| crystal | case | method | remark | base-10 logarithm of the reaction probability per incident gas molecule at 300 °C, if not blocked by the layer |
|---|---|---|---|---|
| N₂H₄* → NH₂NH* + H* on Mo(110) precovered with 7.1 F/nm² | 1.12 nm² surface supercell | harmonic transition-state theory on RPBE//rev-vdW-DF2 | the layer rearranges into a higher form than its reference, and a lower one may exist; any barrier to entering the layer is left out | -5.5 |